Simulation summary

With GGA-PBEsol, we obtain for the (10-10) wurtzite AlP surface (film thickness 13.4 Å) an E_vac − E_CBM of 4.05 eV.
With r2SCAN+rVV10, we obtain for a two-dimensional crystal of monoclinic ordered PtS0.5Se1.5 in No. 6 (number of layers: 1) (remark: doubtful) an E_vac − E_CBM of 4.63 eV.
Calculations on a two-dimensional crystal of α-Bi2Se3 (layer count 2) with PBEsol+D3(BJ) yield an E_vac − E_CBM of 5.19 eV.
With GGA-PBEsol, we obtain for the (11-20) rhombohedral Cd2S4SeZn3 surface in No. 160 (film thickness 5.9 Å) an E_vac − E_CBM of 3.93 eV.